According to HSE06 on r²SCAN geometries, an O atom (bonded to 1 In, 1 Ga and 1 Zn; 2.85 Å from the defect) at an O vacancy holding one H (charge +1; as H on metal; the missing O was bonded to 1 In, 1 Ga and 1 Zn; nearest metals Zn at 1.9 Å, Ga at 2.0 Å, In at 2.2 Å, Ga at 2.6 Å and Ga at 2.9 Å) in amorphous form of InGaZnO4 (remark: such values missed their lab check; a learned potential made the glass) has a ¹⁷O NMR quadrupolar coupling parameter C_Q of 5.37 MHz.